With r²SCAN+rVV10, we obtain for wurtzite-structure GaN containing 25 at.% strontium and 25 at.% hafnium relative to total cations (fully relaxed, single Ga24Sr12Hf12N48 SQS) a mean Z* of N normal to the c axis of -2.84 e and a mean Z*zz of N (z ∥ c) of -2.94 e. Calculations on the asymmetric 27.8° grain boundary (2 -8 7)/(-10 4 1) (Σ13) in fcc Rh with PBEsol + Landauer transport (remark: the same calculation in r2SCAN missed its lab check) yield an area-specific resistance of 0.382 fΩ m², an average probability that an electron coming from the (2 -8 7) grain is reflected of 46.2 %, an average probability that an electron coming from the (-10 4 1) grain is reflected of 47.6 % and a Landauer conductance per unit cross-sectional area of 1.230 ×10¹⁵ S/m². Calculations on cubic ScCu4Sn [F-43m] (r2SCAN-optimized geometry) with DFT-r2SCAN (remark: the lattice has imaginary phonons at 295 K in one or more functionals) yield a ballistic-limit conductance per cross-sectional area, current crossing the (001) plane of 0.588 ×10¹⁵ S/m², a ballistic-limit conductance per cross-sectional area, current crossing the (110) plane of 0.606 ×10¹⁵ S/m² and a ballistic-limit conductance per cross-sectional area, current crossing the (111) plane of 0.616 ×10¹⁵ S/m². Calculations on (Ca, W) co-doped monoclinic Hf0.5Zr0.5O2 (P21/c) with 6.25% Ca and 6.25% W on the cation sites (fully relaxed, single Hf14Zr14Ca2W2O64 SQS) with DFT-HSE06 yield an average clamped static dielectric constant of 19.7, a smallest principal static relative permittivity, strain-clamped of 16.2, an intermediate principal static dielectric constant at constant strain of 20.7 and a largest principal low-frequency dielectric constant, clamped (fixed strain) of 22.3. Calculations on an Y monovacancy in bixbyite yttrium sesquioxide (-3 charge state, on the 6-fold coordinated Y site (Y–O = 2.28 Å)) with DFT-r2SCAN yield a 6-atom average of the O net atomic charge (Bader) at 2.6 Å from the defect center of -1.42 e, a 6-atom average of the Y net atomic charge (Bader) at 3.5 Å from the defect center of 2.19 e and a 4-atom average of the Y net atomic charge (Bader) at 4.0 Å from the defect center of 2.18 e. Calculations on the reaction Hf(CH3)2* + F* + Al(CH3)3(g) → Hf(CH3)3* + AlF(CH3)2(g) at a top Hf atom (originally bonded to 6 F) on HfF4 (100) surface (lateral cell area of 1.52 nm²) with HSE06-D3(BJ)//r²SCAN+rVV10 (remark: not checked against measurements) yield a reaction energy for uptake of the ligand of 0.94 eV. With HSE06 on r²SCAN geometries, we obtain for an In atom (bonded to 6 O; 2.90 Å from the defect) at interstitial H (charge -1; as a hydroxyl; nearest metals In at 2.6 Å, In at 2.7 Å, In at 2.8 Å, In at 2.9 Å and In at 3.0 Å) in In2O3 (amorphous) (remark: such values missed their lab check, which had only other elements; a learned potential made the glass; metals trap two of the electrons, and in HSE06 such forms are almost never as stable as charge +1; includes a lasting rearrangement of the glass; the sign means little, as η is near 1) a nuclear quadrupole interaction constant C_Q(¹¹⁵In) of 199 MHz. Calculations on a freestanding (110)-oriented Hf0.5Zr0.5O2 thin film 8 cation layers thick, cut from the ferroelectric orthorhombic Pca2_1 phase (polarization along the c axis, alternating Hf/Zr layers, coverage of 1 HCl per 37 Å² on each surface) with r²SCAN+rVV10 (remark: not checked against measurements; sensitive to the arrangement of H; the k-mesh can miss a band edge) yield an electron affinity from the bulk CBM, averaged over both surfaces of 3.54 eV. With DD-r²SCAN, we obtain for C-site B in 4H-carborundum (most favourable atomic arrangement for each defect charge) (remark: not checked against measurements) an Ω_rel for q = -1 with EF at the valence-band maximum of 5.3 Å³, a ΔV_rel (q = -1, EF = EC) of 4.8 Å³, a gradient of formation energy against tensile biaxial strain, (001) plane, charge -1, p-type limit (EF at VBM) of -109 meV/% and a rate of change of formation energy with axial tensile strain, stress applied along [100] only, charge -1, electron chemical potential at the valence band maximum of -43 meV/%. Calculations on the gas-phase dissociative electron attachment e⁻ + SiCpCl2 → SiCpCl + Cl⁻ with PBE0-D3(BJ)//ωB97X-D3(BJ) (remark: not checked against measurements) yield a thermochemical threshold Eth(0 K) of -0.90 eV. Calculations on interstitial O (O(i)) diffusion in cubic platinum dialuminide (PtAl2) [Fm-3m] (highest saddle point along the three-dimensional migration path, O adjacent to 3 Al and 1 Pt) with DFT-r2SCAN yield a lower vibrational energy ħω of O perpendicular to the migration path (host atoms fixed) of 39 meV and a higher O vibrational frequency ħω normal to the jump path in a rigid host lattice of 71 meV. With r²SCAN on r²SCAN+rVV10 geometries, we obtain for one triplet O2 molecule in amorphous silicon oxyfluoride (SiOF) whose F atomic fraction is 7% (represented by Si36F8O68) (lowest-energy site in one cell, centered 3.02 Å from the nearest atom of the pristine glass, shortest contact O–F 2.91 Å) (remark: not checked against measurements; the glass is a bond-switching model; the search can miss sites where the gas takes an electron or reacts) a dissolution energy (referenced to the free gas, negative if favorable) of -0.11 eV.